tetragonal CuGaCl4 (P-42c, no. 112) was studied in DFT-r2SCAN, where its theoretical band gap equals 2.32 eV.